{"formula": "Bi2Mn(TeO6)(SeO4)2", "sg": "P-31c", "xc": "r²SCAN+rVV10", "highest magnetic moment on any atom [μB]": 2.49, "saturation magnetic polarisation J_s [T]": 0.00, "energy gain of the FM state over the most stable alternative spin configuration [meV per magnetic atom]": -6}
{"formula": "PtTi7O16", "sg": "P-42m", "case": "v_O^{×}, O-rich", "xc": "r2SCAN", "energy of formation [eV]": 2.1}